First-principles data

Cl occupying an interstitial site under the Si-terminated (021) face of C49-TiSi$_2$, axes a < c < b, 1.2 Cl atoms/nm², most stable site 2.37 to 4.73 Å deep; rev-vdW-DF2 (remark: the real surface would probably be partly covered by its own adatoms; metastable, as a structure with a displaced host atom lies over 1 eV lower); vibrational frequency of Cl in the fixed host (lowest of three modes): 315 cm⁻¹; vibrational frequency of Cl in the fixed host (middle of three modes): 367 cm⁻¹; vibrational frequency of Cl in the fixed host (highest of three modes): 406 cm⁻¹
subsurface interstitial Cl under the Si-terminated TaSi2(10-12) surface, 1.0 Cl atoms/nm², most stable site 2.15 to 4.3 Å deep; rev-vdW-DF2 (remark: metastable, as a structure with a displaced host atom lies over 1 eV lower); vibrational frequency of Cl in the fixed host (lowest of three modes): 240 cm⁻¹; vibrational frequency of Cl in the fixed host (middle of three modes): 299 cm⁻¹; vibrational frequency of Cl in the fixed host (highest of three modes): 466 cm⁻¹